First-principles data

Compound; Space group; Method; Energy of formation [eV/atom]
RbKLi2S2; P4mm, no. 99; r2SCAN; -1.40